a-HfO2 surface, OH coverage 6.7 nm⁻², reaction O-H* + Ti(OiPr)4 → O-Ti(OiPr)3* + iPrOH (first ligand exchange), 1.19 nm² surface cell by HSE06-D3(BJ)//r2SCAN+rVV10 (remark: not checked against measurements; one patch of a glass that a learned potential made) => E_ads of the unreacted molecule (negative = bound) -2.72 eV, E_rxn (separated products vs. separated reactants) -1.27 eV, reaction energy ΔE, separated reactants → separated products, at the most favorable site found -1.84 eV, reaction energy excluding product desorption (separated reactants to adsorbed products) -2.47 eV, energy required to desorb the gaseous product 1.20 eV
the gas-phase reaction Zn(OMe)2 + H2S → Zn(OMe)(SH) + MeOH by PBE0-D3(BJ) (remark: not checked against measurements) => ΔrH(298 K) -68.9 kJ/mol, reaction entropy change at 298 K, 1 bar 16 J/(mol K)
4H-SiC (space group P63mc), Hf on Si's site, in its lowest form at each charge by HSE06 (remark: not checked against measurements) => change in defect formation energy at -1.5% volumetric strain under hydrostatic deformation, charge state 0 224 meV, change in defect formation energy at +1.5% volumetric strain under hydrostatic deformation, charge state 0 -218 meV, formation enthalpy change of the defect in charge state 0 with -2% equibiaxial strain in the (001) plane 611 meV, formation enthalpy change of the defect in charge state 0 with +2% equibiaxial strain in the (001) plane -629 meV, change in defect formation energy at -1% strain under uniaxial stress along [100], charge state 0 119 meV, change in defect formation energy at +1% strain under uniaxial stress along [100], charge state 0 -127 meV
the gas-phase dissociation SiCpH⁻ (rearranged) → SiH + Cp⁻ by ωB97M-V//ωB97X-D3(BJ) (remark: not checked against measurements) => dissociation energy D_0 1.76 eV
Cr + Lu system (two neutral atoms in free space), screened-to-unscreened ratio of the internuclear potential, for the lowest state found by scalar-relativistic r2SCAN (remark: not checked against measurements) => screening function φ(1.3 Å) 0.00143, screening function φ(1.4 Å) 0.000928, screening function φ(1.5 Å) 0.000599, screening function φ(1.6 Å) 0.000364, screening function φ(1.8 Å) 0.000123, screening function φ(2 Å) 3.19e-05
La1 Mg1 Rh1 (space group Pnma, #62), r²SCAN geometry, b < a < c setting by r2SCAN + Boltzmann transport with a constant mean free path (remark: this method missed its lab check; so anisotropic that a polycrystal's value can lie far from the mean) => 1/(e·abs(mean R_H)) at 295 K 2.16 ×10²² cm⁻³, μ_H/λ at 295 K (mean free path λ in nm) 1.06 cm² V⁻¹ s⁻¹
hydroxylated anatase TiO2(001), with 4.7 terminal OH per nm², after replacing 0.8 OH per nm² by F, 1.28 nm² cell by r2SCAN+rVV10 (remark: from a provisional projection) => initial mean ICOHP of intact Ti–O backbonds, surface Ti later bonded to 1 added F -4.66 eV, ⟨ICOHP⟩ of intact Ti–O backbonds, after modification, surface Ti with 1 added F -4.76 eV
Si(OEt)4 adsorbed on Ru(0001), with a full layer of H in fcc hollows, molecular adsorption, coverage 0.99 nm⁻² by r2SCAN+rVV10 => Bader charge on the adsorbate (net, positive for electron loss) -0.04 e, work function change upon adsorption -0.84 eV
Ti + Pd system (two neutral atoms in free space), lowest electronic state obtained, classical binary collision, repulsive part of the potential only, energy in the centre-of-mass frame by scalar-relativistic PBE0 (remark: not checked against measurements) => σ_m at 100 eV 3.79 Å², σ_m at 300 eV 2.41 Å², σ_m at 1000 eV 1.36 Å², σ_m at 3000 eV 0.701 Å²
dried a-SiO2 slab with a free OH coverage of 1.4 nm⁻² and strained Si exposed at the surface, surface O atom (bonded to H and Si; 0.3 Å below the surface's top heavy atom; one of 2 alike) by r2SCAN+rVV10 (remark: one small patch, and a learned potential made the glass; the surface is metastable, as it has a lower form) => d_O-H 0.96 Å, d_O-Si 1.62 Å
aqueous conversion of [Fe(C4H4O6)(H2O)4]⁺ (octahedral, sextet, ligand bound by 1 alcohol O and 1 carboxyl O, protonated at alcohol O and carboxyl O) to [Fe(C4H4O6)(H2O)3]⁺ (octahedral, sextet, ligand bound by 1 alcohol OH and 2 carboxyl O, protonated at alcohol O and coordinated alcohol O), balanced by liquid water; ligand, in any protonation state: L-tartrate by ωB97M-V/SMD//B3LYP-D4 with no outer waters (remark: not checked against measurements) => standard free energy change ΔG° at 25 °C 6.9 kJ/mol
Al1 Ni1 (space group Pm-3m, #221), off-center O on the Al site by LAK + defect scattering theory (remark: not checked against measurements) => specific residual resistivity (dilute limit) 11.6 μΩ cm per at.%
SiH2CH3* dissociation to SiHCH3* + H* on Si-terminated RhSi(011), a MnP-type structure indexed with b < a < c by rev-vdW-DF2 => TS Si···H distance (bond cleavage) 1.93 Å, magnitude of the imaginary vibrational wavenumber at the saddle point, slab kept rigid 155 cm-1, q_ads(TS), net Bader charge -0.03 e, ZPVE correction to the forward barrier height -0.04 eV
H-covered Si(110), reaction Ga(CH3)3(g) + H* → Ga(CH3)2* + CH4(g) (exchange with a surface group; the two bonds swap partners) at a surface Si atom, 1.25 nm² cell by RPBE//r2SCAN+rVV10 (remark: not checked against measurements) => activation energy from the adsorbed state 1.43 eV, energy of the transition state with respect to the infinitely separated reactants 1.67 eV, reverse barrier from the adsorbed products 2.03 eV, largest energy rise from any state to any later state along the reaction coordinate, including product desorption 1.67 eV
the reaction CCHCHCHCO* → CHCHCHC* + CO* on Rh(211) by RPBE//rev-vdW-DF2 => E_TS − E_IS, with the adsorbed reactant as initial state 0.36 eV
electron-induced heterolytic cleavage CF2I → CF2⁺ + I⁻ in the gas phase by ωB97M-V//ωB97X-D3(BJ) (remark: not checked against measurements) => thermochemical threshold at 0 K 9.10 eV